Calculated properties

We ran PBEsol on Ga₂Al₂PAs₃ (P4̄m2) ((001)-plane biaxial strain: +0.5%) and found that its harmonic average of the effective mass of holes over crystal directions is 0.184 m_e, its energy relative to the unstrained structure is 0.396 meV/atom and its average of the two in-plane principal stresses (tension taken as positive) is 0.572 GPa.
We ran PBE on Mo₄S₂SeTe₅ (Pm) and found that its harmonic average of the effective mass of holes over crystal directions is 1.284 m_e.
When S (sulfur) (P3₂21) is calculated with PBE+D3(BJ), the harmonic average of the effective mass of holes over crystal directions is 0.816 m_e.
We ran PBEsol+D3(BJ) on AsI3 (R-3) (+1.6% uniaxial strain along [1-100]) (remark: doubtful) and found that its harmonic average of the effective mass of holes over crystal directions is 1.196 m_e.